DFT results

r2SCAN+rVV10 run on SrBa₈Sb₆ (space group R3̄, No. 148) finished: magnitude of the Sb quadrupole coupling constant = 36.7 MHz, highest nuclear quadrupole resonance frequency of antimony = 10.9 MHz
r2SCAN meta-GGA run on Y2CoCu (space group P21/m) finished: magnitude of the Cu quadrupole coupling constant = 15.2 MHz, highest nuclear quadrupole resonance frequency of copper = 7.59 MHz
r2SCAN+rVV10 run on UBeCsS₄ (space group P2₁/m, No. 11) finished: magnitude of the Be quadrupole coupling constant = 0.111 MHz, highest nuclear quadrupole resonance frequency of beryllium = 0.057 MHz
r2SCAN meta-GGA run on ZnYAsO (space group P4/nmm, No. 129) finished: magnitude of the O quadrupole coupling constant = 0.339 MHz, highest nuclear quadrupole resonance frequency of oxygen = 0.102 MHz
r2SCAN meta-GGA run on AlMn (space group Pnma, No. 62) finished: magnitude of the Al quadrupole coupling constant = 3.15 MHz, highest nuclear quadrupole resonance frequency of aluminum = 0.928 MHz
r2SCAN meta-GGA run on CuRh₃Mg₄ (space group I4/mmm, No. 139) finished: magnitude of the Cu quadrupole coupling constant = 5.58 MHz, highest nuclear quadrupole resonance frequency of copper = 2.79 MHz
r2SCAN meta-GGA run on CoPaLi₂H₈ (space group P2/m, No. 10) finished: magnitude of the Co quadrupole coupling constant = 49.6 MHz, highest nuclear quadrupole resonance frequency of cobalt = 10.6 MHz
r2SCAN+rVV10 run on Bi₂Au₂Sr (space group I4/mmm, No. 139) finished: magnitude of the Bi quadrupole coupling constant = 396 MHz, highest nuclear quadrupole resonance frequency of bismuth = 66.0 MHz
r2SCAN+rVV10 run on AlBi₂S₄I (space group C2/m, No. 12) finished: magnitude of the Al quadrupole coupling constant = 9.55 MHz, highest nuclear quadrupole resonance frequency of aluminum = 2.82 MHz, principal component of the electric field gradient at the iodine site = 30.1 ×10²¹ V/m², quadrupole asymmetry parameter for iodine = 0.71, magnitude of the I quadrupole coupling constant = 500 MHz, highest nuclear quadrupole resonance frequency of iodine = 139 MHz
r2SCAN meta-GGA run on Pt₉NbTi₂ (space group P4/mmm, No. 123) finished: magnitude of the Nb quadrupole coupling constant = 11.0 MHz, highest nuclear quadrupole resonance frequency of niobium = 1.83 MHz
r2SCAN meta-GGA run on AlZnAu₆Mg₂ (space group P1̄, No. 2) finished: magnitude of the Zn quadrupole coupling constant = 15.0 MHz, highest nuclear quadrupole resonance frequency of zinc = 4.10 MHz, principal component of the electric field gradient at the aluminum site = 2.11 ×10²¹ V/m², quadrupole asymmetry parameter for aluminum = 0.83, magnitude of the Al quadrupole coupling constant = 7.48 MHz, highest nuclear quadrupole resonance frequency of aluminum = 2.04 MHz
r2SCAN meta-GGA run on Ga₂In₅Mg₂ (space group P1̄, No. 2) finished: magnitude of the Ga quadrupole coupling constant = 13.0 MHz, highest nuclear quadrupole resonance frequency of gallium = 6.85 MHz